Computed values

We ran DFT-PBEsol on In on W's site at the 1/2⟨111⟩ screw dislocation in W (Im-3m) (Burgers vector 1/2⟨111⟩, line along ⟨111⟩, one defect per 8.2 Å of line) and found that its In nearest-neighbour distance at the dislocation core is 2.72 angstrom, its Löwdin atomic charge of In at the dislocation core is -0.76 e, its core-centre distance of the minimum-energy site is 1.5 angstrom and its excess Voronoi volume of its most stable site in the clean dislocation core is 3.4 %.

When In substituting for Al at a c-type threading screw dislocation (TSD) in hexagonal aluminum nitride AlN (P6$_3$mc) (b = [0001], line direction [0001], lowest-energy core found, one defect every 10.0 Å along the line) is calculated with DFT-r2SCAN, the nearest-neighbour distance of In in the bulk, charge state 0 is 2.09 angstrom, the Löwdin atomic charge on In in the bulk (q = 0) is 0.98 e and the relaxation volume Ω$_{rel}$ in the bulk for charge state 0 is 8.9 Å^3.

When one extra In atom in porous carbon-doped silicon oxide (SiCOH) with two methyl groups for each three Si (q = +2, average of the lowest-energy sites of the cells) is calculated with DFT-r2SCAN (remark: this method missed its lab check; the glass is a bond-switching model), the nearest-neighbour distance from In is 2.28 angstrom.

When an extra In atom in amorphous Al2O3 (charge +1, mean over cells' lowest sites) is calculated with DFT-r2SCAN (remark: this method missed its lab check; a learned potential made the glass), the nearest-neighbour distance from In is 2.31 angstrom.

We ran DFT-r2SCAN on In on Si's site at the 90° Shockley partial in Si (Fd-3m) (Burgers vector 1/6⟨112⟩, line along ⟨110⟩, glide plane (111), core structure: glide set, with the double-period reconstruction, one defect per 15.4 Å of line) and found that its shortest bond length of In at the dislocation core in the -1 charge state is 2.55 angstrom, its Löwdin atomic charge of In at the dislocation core (defect charge state -1) is -0.06 e, its distance from the dislocation core center to the most stable site, q = -1 is 4.1 angstrom and its percentage excess in Voronoi volume, in the pristine core, at its preferred site in charge state -1 is 6.6 %.

We ran DFT-r2SCAN on an extra In atom in hydrogenated amorphous silicon carbide (SiC:H) with 42% H (charge 0, mean over cells' lowest sites) (remark: this method missed its lab check; the glass is a bond-switching model) and found that its nearest-neighbour distance from In is 2.28 angstrom.

When In on Zn's site at the threading mixed (a+c) dislocation in ZnO (P63mc) (Burgers vector 1/3⟨11-23⟩, line along [0001], glide plane (1-100), lowest core structure found, one defect per 10.4 Å of line) is calculated with DFT-r2SCAN, the nearest-neighbour distance of In in the bulk, charge state +1 is 2.06 angstrom and the Löwdin atomic charge on In in the bulk (q = +1) is 0.97 e.

When an isolated In atom dissolved in low-density a-SiO$_2$ (q = 0, average of the lowest-energy sites of the cells) is calculated with DFT-r2SCAN (remark: this method missed its lab check; the glass is a bond-switching model), the nearest-neighbour distance from In is 3.13 angstrom.

We ran DFT-r2SCAN on interstitial In in amorphous Al$_3$O$_3$N (q = 0, average of the lowest-energy sites of the cells) (remark: this method missed its lab check; a learned potential made the glass; charge or spin leaves the guest in some cells) and found that its nearest-neighbour distance from In is 2.27 angstrom.